{"formula": "Ta((CH3)3CN)(N(CH3)2) adsorbed on Al-terminated Al3Ta(110) precovered with 17.2 Al per nm²", "case": "1.4 nm² cell", "xc": "rev-vdW-DF2", "remark": "the surface itself rearranges", "nearest-neighbour Ta_ads–Al_surf distance [Å]": 2.67, "nearest-neighbour N_ads–Al_surf distance [Å]": 1.95, "longest intra-adsorbate C-C bond length [Å]": 1.54, "longest tantalum-nitrogen bond length in the adsorbate [Å]": 2.15, "longest carbon-nitrogen bond length in the adsorbate [Å]": 1.52}